## HgC12N6H8Br2 in P-1
r2SCAN+rVV10 results
ΔE(VB1–VB2): 0.33 eV

## Li4GeV2SiO10 in P-4m2
r2SCAN+U results
NN Si–O separation: 1.63 Å
NN V–O separation: 1.64 Å
NN Ge–O separation: 1.75 Å
NN Li–O separation: 2.04 Å

## AgPbMn2Cl8 in P-1
r2SCAN+U+rVV10 results
calculated SOC-corrected band gap: 0.00 eV

## AcAgF4 in P4/mmm
DFT-r2SCAN results
energy above the ground-state hull: 84 meV/atom
cohesion energy: 5.01 eV atom⁻¹
volumetric mass density: 6.71 g/cm3
formation energy per atom including spin-orbit coupling: -3.348 eV atom⁻¹